{"formula": "a free-standing (112) film of 8 cation layers cut from tetragonal (P42/nmc) Hf0.5Zr0.5O2", "case": "indexed on a 3.6 × 3.6 × 5.2 Å cell, Hf and Zr in alternate planes, with 2 H2O taken up on each face per 37 Å² cell", "xc": "LDA on r2SCAN+rVV10 geometries", "remark": "not checked against measurements; it may have no barrier to the lower form; sensitive to the arrangement of H; only metastable", "absolute vacuum-level difference between the two surfaces [eV]": 0.37}
{"formula": "a free-standing (111) film of 4 cation layers cut from brookite (Pbca) TiO2", "case": "indexed on a 9.2 × 5.4 × 5.1 Å cell, with 4 H2O taken up on each face per 74 Å² cell", "xc": "r2SCAN on r2SCAN+rVV10 geometries", "remark": "not checked against measurements; sensitive to the arrangement of H", "absolute vacuum-level difference between the two surfaces [eV]": 0.00}